First-principles data

monoclinic Cu2RuO5 [P2/m] was studied in HSE06 (remark: the magnetic order is undecided), where its net magnetic moment μ equals 0.1 μB/atom.
Within r2SCAN, monoclinic Sr2YBiSe5 [Cm] is found to have a net magnetic moment μ of 0.0 μB/atom.
Within r²SCAN+rVV10, SrPb3Se4 [Pm-3m] is found to have a net magnetic moment μ of 0.0 μB/atom.
Within r2SCAN, CoPd6Te [Fm-3m] (remark: the magnetic order is undecided) is found to have a net magnetic moment μ of 0.4 μB/atom.